{"formula": "low-density a-InGaZnO4 model with ρ = 5.53 g·cm⁻³", "case": "O atom (bonded to 2 Ga and 1 Zn; 3.93 Å from the defect) at interstitial H (charge -1; as a hydroxyl; nearest metals Ga at 2.4 Å, In at 2.6 Å, In at 2.8 Å, Ga at 2.8 Å and In at 2.8 Å)", "xc": "HSE06 on r2SCAN geometries", "remark": "such values missed their lab check; a learned potential made the glass; the structure isn't a minimum in HSE06; metals trap two of the electrons, and in HSE06 such forms are almost never as stable as charge +1; includes a lasting rearrangement of the glass", "¹⁷O QCC (C_Q) [MHz]": 5.18}